* isolated system of one neutral titanium atom and one neutral selenium atom, lowest electronic state found, relative to the separate atoms: scalar-relativistic CCSD(T) (remark: not checked against measurements) potential energy of interaction with the atoms 0.6 Å apart 714.3 eV, potential energy of interaction with the atoms 0.7 Å apart 435.7 eV, potential energy of interaction with the atoms 0.8 Å apart 277.9 eV, potential energy of interaction with the atoms 0.9 Å apart 178.7 eV, potential energy of interaction with the atoms 1 Å apart 114.5 eV, potential energy of interaction with the atoms 1.2 Å apart 47.17 eV
* gas-phase reaction WF5Cl → WF4Cl + F: a collision-limit estimate on ωB97M(2)//PBE0-D3(BJ) (remark: not checked against measurements) log10 k∞ (s⁻¹), upper bound, 200 °C -31.6, log10 k∞ (s⁻¹), upper bound, 300 °C -23.0, log10 k∞ (s⁻¹), upper bound, 400 °C -16.9